DFT results

| Compound | Symmetry | Method | Energy of formation [eV per atom] |
|---|---|---|---|
| FeTiTaO₆ | Ima2 | r²SCAN+U | -2.76 |
| MgBeF₄ | Ia-3d | r2SCAN meta-GGA | -3.52 |